Computed values

Crystal; Space group; System; Theory; ⁹¹Zr nuclear quadrupole coupling constant (NQCC) [MHz]; ηQ; Atomic spin population (Voronoi partitioning) [electrons]; s-orbital spin population in the atom's PAW sphere [electrons]; p-projected spin magnetization within the atom's PAW sphere [electrons]; Atomic d spin population ρd (PAW sphere) [electrons]
monoclinic ZrO2; P2_1/c, #14; Ge replacing Zr, charge +1, spin 1/2, about C1 symmetry, nucleus: Zr with 7 O at 2.02 to 2.29 Å, 2.14 Å from the atom with the most spin; HSE06; -23.5; 0.51; -0.015; -0.003; -0.001; -0.011